Computed values

## TiNb4TaC6 (#1), neutral niobium vacancy (site 4 of 4), relative to the pure elements, supercell of 36 atoms
LDA results
remark: doubtful: it includes the strain energy of another functional's geometry
formation energy: 5.81 eV

## Nb14PtSn (#65), neutral niobium vacancy (site 3 of 6), relative to the pure elements, supercell of 32 atoms
PBEsol results
formation energy: 3.85 eV